crystal	symmetry	system	functional	remark	result
SnSi3	R3m	+1.5% uniaxial strain along [11-20], other dimensions held	GFN1-xTB (tight binding)	-	strain energy per atom 1.932 meV per atom; applied uniaxial stress (σ > 0 for tension) 1.701 GPa
Co$_3$Fe$_4$Pd	P4/mmm	-	DFT-PBE	-	net spin moment 2.09 μB per atom
As$_2$Ga$_3$P	P3m1	-	HSE06@PBE	-	calculated E$_g$^dir 1.244 eV
Co$_3$Cu$_3$Sb$_2$	P4mm	-	DFT-PBEsol	-	density of states within about 0.2 eV of the Fermi energy 0.866 states/eV per atom; spin polarisation near the Fermi level -11.59 %; maximum site-projected spin moment 0.917 μ_B
O$_5$SnW	I4mm	-	DFT-PBEsol	doubtful: it includes the strain energy of another functional's geometry	ΔH$_f$ -1.74 eV/atom
In2AlN3	P-3m1	-	DFT-PBE	-	calculated E$_g$ 0.91 eV
Mo3ReS4Te4	Pm	+2.4% (001) biaxial strain, out-of-plane dimension fixed	DFT (LDA)	-	density of states within about 0.4 eV of the Fermi energy 0.403 states/eV per atom
Y2SeTe2	P-6m2	-	DFT-PBE	-	average ε$_∞$ 7.460; static refractive index n(0) averaged over directions 2.731